First-principles data

Calculations on a regular Si-O bond near the SiO2/4H-SiC(11-20) interface (0.2 Å into the 4H-SiC from interface 1, total charge 0, reaction: Si-O + H2 → Si-H + H-O) with r²SCAN + harmonic transition-state theory (remark: one path at one site in one model; only H's modes are counted, with one too many at the saddle; no tunnelling; not checked against measurements) yield a KIE (k_H/k_D) of the forward reaction at 125 °C of 0.3, a KIE (k_H/k_D) of the forward reaction at 400 °C of 0.7, a KIE (k_H/k_D) of the reverse reaction at 125 °C of 0.9 and a KIE (k_H/k_D) of the reverse reaction at 400 °C of 1.0.

With ωB97X-D3(BJ), we obtain for gaseous BCl2(NC4H8) (name: dichloro(pyrrolidino)borane) a vibrational zero-point energy of 3.497 eV.

Calculations on the band of the Si-O stretch of O bonded to Si and three W (mixed with the symmetric W-O stretch of O bonded to Si and three W; one mode per cell) at the reacting site after the step SiMe3(NMe2) → SiMe3* + NMe2* on half a monolayer of O in threefold-hollow sites on W(110), 2×1 (computational cell 1.1 nm² in area) with rev-vdW-DF2 (remark: the product may have lower forms) yield a mean length of the bonds involved in the stretch of 1.743 Å.

Calculations on Ni2AuSn4 (space group R-3m) with r²SCAN + spin-orbit coupling (remark: not checked against measurements) yield a ρ₀λ product along a (constant mean free path approximation) of 10.7 ×10⁻¹⁶ Ω m², a c-axis ρ₀λ figure of merit in the constant-mean-free-path approximation of 25.1 ×10⁻¹⁶ Ω m² and a direction-averaged ρ₀λ product (constant mean free path approximation) of 13.2 ×10⁻¹⁶ Ω m².

Calculations on the reaction Sn-O + HF → Sn-F + H-O of one molecule with one Sn-O bond in ZnSnO3 in non-crystalline form (breaking one 2.05 Å bond, chosen for its low saddle-point energy, between an attacked Sn with 6 O ligands and a leaving O linking 3 Sn at 109° and 144° to the bond) with PBE0-D3(BJ) on r²SCAN+rVV10 geometries (remark: barely checked against measurements; a learned potential made the glass; probably about 0.2 eV too low, to judge by coupled cluster on molecules; the search is unsure in glasses with a metal; the attacked bond doesn't fully break) yield an activation energy relative to the molecule's lowest-energy state next to the bond of 0.30 eV.

With rev-vdW-DF2, we obtain for SiH3SiH2 adsorbed on Si-terminated tetragonal MoSi2(112) precovered with 14.5 F per nm² (1.24 nm² cell) (remark: the surface itself rearranges; the layer rearranges into a higher form than its reference, and a lower one may exist; an adsorbed state may be short-lived; the layer has a lower arrangement that the search missed; may include a further rebuilding of the surface) a shortest adsorbate-surface Si-Si bond length of 2.43 Å, a length of the longest Si-H bond within the adsorbed species of 1.50 Å and a d_Si–Si of the adsorbed species of 2.35 Å.

With DFT-HSE06, we obtain for a defect pair of oxygen incorporated on the nitrogen sublattice and boron incorporated on the aluminum sublattice in wurtzite AlN (space group P6_3mc, No. 186) (charge 0, spin 1/2, about Cs symmetry, nucleus: N with 1 B at 1.59 Å and 3 Al at 1.92 Å, 1.59 Å from the atom with the most spin, mean of 2 alike) a PAW-sphere p spin population of the atom of 0.018 electrons.

Calculations on an In atom (neighbours O at 2.09, 2.10, 2.28 and 2.29 Å; H at 1.91 Å; nearest metal Ga at 3.19 Å; 1.91 Å from the defect) at an O vacancy holding one H (charge +1; as H on metal; the missing O was bonded to 4 In; nearest metals In at 2.1 Å, In at 2.2 Å, In at 2.6 Å, In at 2.6 Å and In at 3.7 Å) in amorphous indium gallium zinc oxide with an atomic ratio of In:Ga:Zn = 3:1:1 with r²SCAN ΔSCF (remark: not checked against measurements; a learned potential made the glass; without the cell's charged background, about 0.2 eV higher per unit of positive charge) yield a ΔE_B(In 3d) with respect to the pristine-film In average of 0.52 eV.